Computed values

Cu3BiS4 in I-42m was studied in r2SCAN+rVV10, where its density of states within about 0.4 eV of the Fermi level equals 0.576 states/eV per atom.
A substitutional Re impurity at the Ag site (ReAg) in PtAg3 in Pm-3m (on 1 of 24 sublattice sites) was studied in DFT (r2SCAN), where its density of states within about 0.4 eV of the Fermi level equals 0.365 states/eV per atom.
Within optB86b-vdW+U, EuRu2Si2 in I4/mmm is found to have a density of states within about 0.4 eV of the Fermi level of 0.614 states/eV per atom, a spin polarisation near the Fermi level of 28.47 % and a largest spin moment on one atom of 6.695 μB.
Within DFT (r2SCAN), neutral Fe on the Ge site (FeGe) in Fe6BGe2 in P-62m (calculated in a cell of 27 atoms) is found to have a density of states within about 0.4 eV of the Fermi level of 0.502 states/eV per atom, a spin polarisation near the Fermi level of -53.17 %, a net spin moment of the cell of 44.98 μB and a largest spin moment on one atom of 2.816 μB.
Within DFT (r2SCAN), a substitutional Cr impurity at the vanadium site (Cr_V) in VMo3 in Fm-3m (on 1 of 8 sublattice sites) is found to have a density of states within about 0.4 eV of the Fermi level of 0.515 states/eV per atom.
Pt substituting for Ir in Nb3Ir in Pm-3n (1 in 8) was studied in DFT (r2SCAN), where its density of states within about 0.4 eV of the Fermi level equals 0.733 states/eV per atom.
Within hybrid DFT (HSE06), Zr6RuSi2 in P-62m is found to have a density of states within about 0.4 eV of the Fermi level of 0.786 states/eV per atom, a shear modulus (Hill average) of 58.09 GPa, a Young's modulus (Hill average) of 151.8 GPa, an elastic constant C11 of 212.9 GPa, an elastic constant C12 of 80.96 GPa and an elastic constant C13 of 107.5 GPa.
A substitutional In impurity at the Sn site (InSn) in CaCuSn in Pnma (on 1 of 8 sublattice sites) was studied in DFT (LDA), where its density of states within about 0.4 eV of the Fermi level equals 0.440 states/eV per atom.
Within hybrid DFT (HSE06), SrYCr2O8 in I-4m2 is found to have a density of states within about 0.4 eV of the Fermi level of 0.043 states/eV per atom, a spin polarisation near the Fermi level of 73.16 % and a largest spin moment on one atom of 0.799 μB.
Within DFT-PBEsol, a substitutional Ge impurity at the Si site (GeSi) (site 4 of 4) in IrPt2PdSi4 in Pm (25% Ge doping) is found to have a density of states within about 0.4 eV of the Fermi level of 0.240 states/eV per atom.
A substitutional P impurity at the N site (PN) in Ti7GaN2 in Fm-3m (on 1 of 8 sublattice sites) was studied in MS0 (remark: doubtful: the average over energy may be far from the value at the Fermi level itself, and can even change the other way), where its density of states within about 0.4 eV of the Fermi level equals 0.829 states/eV per atom.
A substitutional Nb impurity at the Si site (NbSi) in B20 NiSi (on 1 of 16 sublattice sites) was studied in DFT-PBEsol, where its density of states within about 0.4 eV of the Fermi level equals 0.432 states/eV per atom.
A substitutional W impurity at the Zr site (WZr) (site 1 of 3) in Zr5Ti3N8 in P4/mmm (10% W doping) was studied in hybrid DFT (HSE06), where its density of states within about 0.4 eV of the Fermi level equals 0.305 states/eV per atom.
Within WC, TaZn2Ga4 in I4/mmm is found to have a density of states within about 0.4 eV of the Fermi level of 0.358 states/eV per atom.
A substitutional Sb impurity at the S site (Sb_S) (site 1 of 7) in Mo2V2S7Se in P1 (on 1 of 14 sublattice sites) was studied in r2SCAN+D3(BJ)-ATM, where its density of states within about 0.4 eV of the Fermi level equals 0.508 states/eV per atom.
Within hybrid DFT (HSE06), PtCdAg3 in Cm is found to have a density of states within about 0.4 eV of the Fermi level of 0.248 states/eV per atom and an energy of mixing from PtAg4 and PtCd4 in the I4/m structure of -53.67 meV/atom.